Calculated properties

titanium trialuminide (No. 139), Os impurity, rich limits from the elemental reference phases or the onset of spontaneous vacancy formation, neglecting secondary compound phases by r²SCAN (remark: this method missed its lab check; this route is in doubt) → activation energy for Al-vacancy-mediated diffusion at equilibrium under Ti-rich conditions, referenced to the most stable site 3.04 eV, Al-rich equilibrium activation enthalpy of diffusion via V_Al, with its most stable site as the zero of energy 5.30 eV
gaseous GaMe(NHtBu), name: (tert-butylamido)(methyl)gallium by binary-encounter-Bethe (BEB) theory on G0W0 levels//ωB97X-D3(BJ) (remark: not checked against measurements) → total electron ionization cross section at 8 eV 0.0988 Å², total electron ionization cross section at 10 eV 0.618 Å², total electron ionization cross section at 12 eV 1.36 Å², total electron ionization cross section at 15 eV 3.50 Å², total electron ionization cross section at 20 eV 8.28 Å², total electron ionization cross section at 30 eV 14.9 Å²